The (112̄0) surface of BiAuPd₄Mg₂ in R3̄m, rhombohedral (11.3 Å film) was studied in PBEsol, where its surface energy γ equals 1.03 J/m2.
Within PBEsol, the (101) surface of ZnCoSrP in P4/nmm, tetragonal (10.6 Å film) is found to have a surface energy γ of 0.79 J/m2.